formula, space group, case, theory, remark, formation energy E_f [eV]
antiperovskite Sc3SnC, -, "neutral Sc(i) defect, relative to the pure elements, supercell of 35 atoms", PBEsol, -, 4.56
Zn3Ta2O8, C2/c, "neutral Ta-on-Zn antisite (site 1 of 2), 26-atom cell, from the pure elements", PBE, doubtful: it includes the strain energy of another functional's geometry, 1.93
In2Ga2P3As, R3m, "neutral P-on-As antisite, 32-atom cell, from the pure elements", r²SCAN, -, -0.15
Hf4C3N, "Pm-3m, #221", "neutral Hf(i) defect, relative to the pure elements, supercell of 32 atoms", TPSS, doubtful: it includes the strain energy of another functional's geometry, 11.45
NbTi3O8, "Cmmm, #65", "neutral H(i) defect, relative to the pure elements, supercell of 24 atoms", optB88-vdW, doubtful: it includes the strain energy of another functional's geometry, 0.73
Al4PAs2Sb, "R3m, #160", "neutral Al(Sb) defect, relative to the pure elements, supercell of 32 atoms", PBEsol, doubtful, 1.68
MoFe3, "P63/mmc, #194", "neutral Mo(Fe) defect, Mo-rich case, periodic cell with 24 atoms", PET-OMat-S (machine-learned potential), -, 0.98
B1 PbSe, -, "neutral F(i) defect, Pb-rich case, periodic cell with 32 atoms", AM05, doubtful: it includes the strain energy of another functional's geometry, -1.74